Simulation summary

Task: estimate the PBEsol result for NbMnRuGa (space group F-43m).
Answer: density of states within about 0.2 eV of the Fermi level 0.862 states/eV per atom, mean Fermi velocity 2.131 10⁵ m/s, spin polarisation near the Fermi level -83.06 %, shear modulus (Hill average) 97.65 GPa, Young's modulus (Hill average) 257.0 GPa and elastic constant C11 330.8 GPa

Task: estimate the r2SCAN result for tetragonal CoCu₃Ni₄ (space group #123) (at the lattice parameters of CoPt₃Ni₄).
Answer: density of states within about 0.2 eV of the Fermi level 0.984 states/eV per atom, spin polarisation near the Fermi level -65.65 % and largest spin moment on one atom 2.121 μB

Q: What does PBEsol give for layered perovskite Sr2MoO4 (space group I4/mmm)?
A: The density of states within about 0.2 eV of the Fermi level is 0.359 states/eV per atom.

Q: What does HSE06 give for monoclinic Mn₃FeB₃C (space group #6) (biaxial ε∥ = +2.4%, (001) plane) (remark: doubtful: it relaxed to a cell whose proportions differ from the given one's by over 8%)?
A: The density of states within about 0.2 eV of the Fermi level is 0.226 states/eV per atom, the spin polarisation near the Fermi level is -17.20 %, the largest spin moment on one atom is 3.508 μB, the energy relative to the unstrained cell is 12.28 meV/atom and the mean in-plane stress, positive in tension is 8.727 GPa.

Q: What does PBEsol+SOC give for monoclinic chromium diarsenide (CrAs₂) (space group #12)?
A: The density of states within about 0.2 eV of the Fermi level is 0.477 states/eV per atom.

Task: estimate the LDA result for monoclinic NbIr₂ (space group #12).
Answer: density of states within about 0.2 eV of the Fermi level 0.918 states/eV per atom

Task: estimate the r2SCAN+rVV10 result for CaPdPO6 (space group P312) (-3.6% biaxial strain in the (0001) plane, other dimensions held) (remark: doubtful: the average over energy may be far from the value at the Fermi level itself, and can even change the other way).
Answer: density of states within about 0.2 eV of the Fermi level 0.641 states/eV per atom

Task: estimate the HSE06 result for orthorhombic ordered Hg₀.₅Cd₀.₅S₀.₂₅Te₀.₇₅ (space group #47).
Answer: density of states within about 0.2 eV of the Fermi level 0.201 states/eV per atom

Task: estimate the LDA result for La6Co2Ni (space group P-31m).
Answer: density of states within about 0.2 eV of the Fermi level 1.087 states/eV per atom

Task: estimate the r2SCAN result for hexagonal Nb₂AlN (space group #194) (biaxial ε∥ = -2.4%, (101̄0) plane).
Answer: density of states within about 0.2 eV of the Fermi level 0.257 states/eV per atom, energy relative to the unstrained cell 18.33 meV/atom and mean in-plane stress, positive in tension -8.649 GPa

Task: estimate the HSE06 result for La3Au2 (space group I4/mmm) (remark: doubtful: it relaxed to a cell whose proportions differ from the given one's by over 8%).
Answer: density of states within about 0.2 eV of the Fermi level 0.843 states/eV per atom

Task: estimate the TM result for tetragonal RuCu₃Ga₅ (space group #119).
Answer: density of states within about 0.2 eV of the Fermi level 0.447 states/eV per atom

Task: estimate the HSE12s result for Fe3Co2Ni (space group C2/m) (at 9 GPa).
Answer: density of states within about 0.2 eV of the Fermi level 0.303 states/eV per atom, spin polarisation near the Fermi level -41.98 % and largest spin moment on one atom 3.253 μB

Task: estimate the PBEsol result for rhombohedral Sc₄NiAu₂Ga (space group #166).
Answer: density of states within about 0.2 eV of the Fermi level 0.691 states/eV per atom, shear modulus (Hill average) 38.41 GPa, Young's modulus (Hill average) 103.2 GPa, elastic constant C11 166.6 GPa, elastic constant C12 92.72 GPa and elastic constant C13 69.93 GPa

Q: What does AM05 give for monoclinic ordered In₀.₅Al₀.₅As₀.₅Sb₀.₅ (space group #11)?
A: The density of states within about 0.2 eV of the Fermi level is 0.365 states/eV per atom.

Q: What does rSCAN give for tetragonal MnGaGe (space group #129) (biaxial ε∥ = +3.6%, (001) plane)?
A: The density of states within about 0.2 eV of the Fermi level is 0.539 states/eV per atom, the spin polarisation near the Fermi level is -30.40 % and the largest spin moment on one atom is 3.214 μB.
When unstrained MnGaGe (Cu2Sb type, P4/nmm) is measured, the ordered moment is 1.66 μB (for Mn, M(I) site).